DFT results

Ga2TeSe, 2D sheet | DFT (PBE) (remark: doubtful) | electron affinity 4.35 eV
cubic zirconium nitride, (110)-oriented surface, film thickness 8.1 Å | DFT (PBE) | surface energy 2.61 J/m2
tetragonal NaAlSi in P4/nmm, (100)-oriented surface, film thickness 6.1 Å | DFT (r2SCAN) | density of states within about 0.2 eV of the Fermi level 0.260 states/eV per atom
CsCl-type YRh, (110)-oriented surface, film thickness 9.6 Å | DFT (PBEsol) | surface energy 1.41 J/m2